First-principles data

TaMoIr2 [Cmmm, no. 65]
functional: DFT (r2SCAN)
length of lattice vector a: 5.597 angstrom
unit cell dimension b: 7.771 angstrom
unit-cell edge length c: 2.809 angstrom
ρ_calc: 17.98 g/cm³
average nearest-neighbour interatomic distance: 2.776 angstrom